When VNF (Cmmm) (on the lattice of NbNF) is calculated with PBEsol, the net moment is 0.3 μB/atom.

We ran PBE on RuV₃O₈ (Cmmm) (-1.5% uniaxial strain along [001], other dimensions held) (remark: doubtful) and found that its net moment is 0.1 μB/atom.

We ran LDA (VWN) on DyY (P6̄m2) and found that its net moment is 2.3 μB/atom.

We ran HSE06 on a 2D sheet of ordered VCl₁.₅Br₁.₅ (on the lattice of Ti2Cl3Br3) and found that its net moment is 0.5 μB/atom.